Simulation summary

| Compound | Space group | Theory | Result |
|---|---|---|---|
| Na$_{3}$CrCO$_{7}$P | P2$_{1}$/m | HSE06 | computed direct band gap 3.84 eV |
| Al$_{3}$NiFe$_{2}$ | Pmmm | r2SCAN | elastic stiffness C44 138 GPa; elastic stiffness C55 118 GPa; elastic stiffness C66 99.7 GPa |
| Y3Sc2Cu3 | Immm | r2SCAN | ħω_p (intraband, unscreened) 3.41 eV; lowest bare plasma energy over all polarisations 2.64 eV; energy of the lowest-lying plasmon 12.19 eV; negative of the ratio of the real to the imaginary part of the permittivity at 633 nm 0.35; solar absorptance of an opaque sample 41 %; T$_{lum}$ (film thickness 10 nm) 39 % |
| Zr3Pt | Cmcm | r2SCAN | reflectivity (450 nm) 57 %; reflectivity (550 nm) 60 %; reflectivity (633 nm) 61 %; reflectivity (650 nm) 61 % |
| CoK$_{2}$I$_{5}$ | I4mm | r2SCAN+U+rVV10 | magnetization 0.073 T; P(E$_{F}$) 97 % |
| Sr2Rh5Si4 | Fmmm | r2SCAN | interband ε$_{2}$ at 0.5 eV 44; interband ε$_{2}$ at 0.75 eV 27; interband ε$_{2}$ at 1 eV 19; interband ε$_{2}$ at 1.25 eV 20; interband ε$_{2}$ at 1.5 eV 15; interband ε$_{2}$ at 2 eV 11 |
| CuZnSb | F-43m | HSE06 | computed electronic band gap 0.00 eV |
| Ca3OSe2 | C2/c | r2SCAN | closest Ca–O contact distance 2.18 angstrom; closest Ca–Se contact distance 2.95 angstrom |
| Cr2FeIr6 | Fmmm | r2SCAN | Cr-3d N(E$_{F}$) per eV per Cr atom 0.53; Fe-3d N(E$_{F}$) per eV per Fe atom 0.54; Ir-5d N(E$_{F}$) per eV per Ir atom 0.75 |
| BiZr$_{4}$SbAs$_{2}$ | P$\bar{6}$m2 | r2SCAN | principal component of the electric field gradient at the bismuth site -11.7 ×10²¹ V/m²; EFG asymmetry parameter η at the Bi site 0.00; magnitude of e²qQ/h at the Bi site 120 MHz; highest Bi NQR frequency 19.9 MHz; principal component of the electric field gradient at the antimony site -4.66 ×10²¹ V/m²; EFG asymmetry parameter η at the Sb site 0.00 |
| C$_{13}$H$_{15}$N$_{3}$O$_{2}$ | P$\bar{1}$ | r2SCAN+rVV10 | density of states effective mass for electrons 13 m₀; effective density of states in the conduction band at room temperature 1.2e+21 per cm³; energy of the next conduction band above the lowest one 0.04 eV; m$_{h}$* 6.1 m₀; DOS effective mass m*$_{DOS}$ (holes) 5.7 m₀; effective valence band density of states (300 K) 3.4e+20 per cm³ |
| C$_{3}$H$_{8}$O$_{6}$P$_{2}$Zn | P2$_{1}$/c | r2SCAN+rVV10 | m*$_{e}$ (∥ layers) 0.99 m₀; density of states effective mass for electrons 0.83 m₀; effective density of states in the conduction band at room temperature 1.9e+19 per cm³; energy of the next conduction band above the lowest one 0.00 eV; m$_{h}$* 2.4 m₀; intralayer hole effective mass 1.6 m₀ |